Calculated properties

SrPd₂AsP [#107], neutral Srᵢ center, 25-atom host supercell / r²SCAN / density of states within about 0.4 eV of the Fermi level: 0.322 states/eV per atom
B2 LuAu / PW91 / density of states within about 0.4 eV of the Fermi level: 0.529 states/eV per atom
metallic lithium [#166], neutral Liᵢ center, biaxial ε_∥ = +2% on (111), 36 atoms/cell / GGA-PBEsol / density of states within about 0.4 eV of the Fermi level: 0.468 states/eV per atom
copper(II) oxide [#131], Ag_{Cu} center, 12.5% Ag doping / DFT-LDA (remark: doubtful: the average over energy may be far from the value at the Fermi level itself, and can even change the other way) / density of states within about 0.4 eV of the Fermi level: 0.559 states/eV per atom
CaGaN [#129], Zn_{Ga} center, 25% Zn doping / r²SCAN / density of states within about 0.4 eV of the Fermi level: 0.149 states/eV per atom
O3-NaTiO₂ [#166] / revTPSS / density of states within about 0.4 eV of the Fermi level: 0.487 states/eV per atom
Hf4Se3Te5 [P3m1], neutral Te-on-Se antisite (site 3 of 3), 36-atom cell / PBE+D3(BJ) / density of states within about 0.4 eV of the Fermi level: 0.251 states/eV per atom
Al₄HfZrC₅ [#8] / GGA-PBE / density of states within about 0.4 eV of the Fermi level: 0.157 states/eV per atom
AgPt [#123] / revPBE (remark: doubtful) / density of states within about 0.4 eV of the Fermi level: 0.663 states/eV per atom
cuprous phosphide [#165] / RPBE / density of states within about 0.4 eV of the Fermi level: 0.136 states/eV per atom
BaCu₂As₂ [#139], Sb_{As} center, substituted fraction x = 1/10 / GGA-PBEsol / density of states within about 0.4 eV of the Fermi level: 0.421 states/eV per atom
WPtS₃Te [#156] / r²SCAN+rVV10 / density of states within about 0.4 eV of the Fermi level: 0.410 states/eV per atom
CoNiAl₂ [#123] / GGA-PBEsol / density of states within about 0.4 eV of the Fermi level: 0.553 states/eV per atom
copper thiochromite [#141], neutral Cu_{Cr} center, 28-atom host supercell / vdW-DF-C09 / density of states within about 0.4 eV of the Fermi level: 0.462 states/eV per atom / spin polarisation near the Fermi level: 57.84 % / net spin moment of the cell: 15.7 μB / largest spin moment on one atom: 2.529 μB
breithauptite (nickel antimonide) [#194], (112̄0) facet, t_film = 5.9 Å / GGA-PBEsol / density of states within about 0.4 eV of the Fermi level: 0.677 states/eV per atom
HfCoNiSi2 [C2/m], Ge substituting for Si (next to 3 Co, 1 Ni and 1 Si), 1 in 12 / r²SCAN / density of states within about 0.4 eV of the Fermi level: 0.598 states/eV per atom
BiCu [P63/mmc], neutral Bi-on-Cu antisite, 32-atom cell / r²SCAN / density of states within about 0.4 eV of the Fermi level: 0.424 states/eV per atom
spinel tricobalt tetrasulfide, Mn_{Co} center (6-fold site), 16.7% Mn doping / GGA-PBE (remark: doubtful) / density of states within about 0.4 eV of the Fermi level: 0.657 states/eV per atom / spin polarisation near the Fermi level: 2.58 % / net spin moment of the cell: 1.955 μB / largest spin moment on one atom: 2.704 μB
NaBi₃ [#194] / rev-vdW-DF2 / density of states within about 0.4 eV of the Fermi level: 0.415 states/eV per atom
Y₃InP₄ [#221] / r²SCAN / density of states within about 0.4 eV of the Fermi level: 0.173 states/eV per atom
C54 titanium disilicide, Sn_{Si} center, 25% Sn doping, -3% biaxial strain in the (010) plane / r²SCAN / density of states within about 0.4 eV of the Fermi level: 0.348 states/eV per atom
ZrSnSe₄ [#10], In_{Sn} center, substituted fraction x = 1/4 / PBE+D3(BJ) (remark: doubtful) / density of states within about 0.4 eV of the Fermi level: 0.292 states/eV per atom
HfSi₅C₄Ge₂ [#25], N_{C} center (site 1 of 4), 12.5% N doping / LAK (remark: doubtful: the cells may differ in a second way, such as a distortion that only some of them made, so their differences needn't come from the stated change) / density of states within about 0.4 eV of the Fermi level: 0.182 states/eV per atom
BaPtSi [#198], neutral V_{Pt} center, 24-atom host supercell / DFT-LDA / density of states within about 0.4 eV of the Fermi level: 0.346 states/eV per atom